Computed values

Ba2Cu2Te4O11Br2 [P-1] | r²SCAN+U | average atomic basin volume of barium from Bader analysis: 23.5 Å³ | average atomic basin volume of copper from Bader analysis: 11.5 Å³ | average atomic basin volume of tellurium from Bader analysis: 18.9 Å³ | average atomic basin volume of bromine from Bader analysis: 36.3 Å³ | average atomic basin volume of oxygen from Bader analysis: 14.3 Å³
PdLaSb2 [#129] | r²SCAN+rVV10 | average atomic basin volume of lanthanum from Bader analysis: 22.5 Å³ | average atomic basin volume of palladium from Bader analysis: 19.5 Å³ | average atomic basin volume of antimony from Bader analysis: 30.2 Å³
Al2In5Ti4 [#10] | DFT (r2SCAN) | average atomic basin volume of titanium from Bader analysis: 13.2 Å³ | average atomic basin volume of indium from Bader analysis: 24.3 Å³ | average atomic basin volume of aluminum from Bader analysis: 18.0 Å³
YZrCu [P4/nmm] | DFT (r2SCAN) | average atomic basin volume of yttrium from Bader analysis: 19.4 Å³ | average atomic basin volume of zirconium from Bader analysis: 18.7 Å³ | average atomic basin volume of copper from Bader analysis: 29.7 Å³
Cs2NaBiCl6 (cesium sodium bismuth chloride) [#148] | r²SCAN+rVV10 | average atomic basin volume of cesium from Bader analysis: 39.5 Å³ | average atomic basin volume of sodium from Bader analysis: 8.6 Å³ | average atomic basin volume of bismuth from Bader analysis: 19.4 Å³ | average atomic basin volume of chlorine from Bader analysis: 34.1 Å³
Pd3Mg2Y2 [#12] | DFT (r2SCAN) | average atomic basin volume of yttrium from Bader analysis: 16.6 Å³ | average atomic basin volume of magnesium from Bader analysis: 11.0 Å³ | average atomic basin volume of palladium from Bader analysis: 30.3 Å³
Y2I2Cl [C2/m] | r²SCAN+rVV10 | average atomic basin volume of yttrium from Bader analysis: 23.6 Å³ | average atomic basin volume of iodine from Bader analysis: 44.3 Å³ | average atomic basin volume of chlorine from Bader analysis: 28.8 Å³
SnAuYSe3 [#62] | r²SCAN+rVV10 | average atomic basin volume of yttrium from Bader analysis: 15.9 Å³ | average atomic basin volume of gold from Bader analysis: 24.6 Å³ | average atomic basin volume of tin from Bader analysis: 23.9 Å³ | average atomic basin volume of selenium from Bader analysis: 30.8 Å³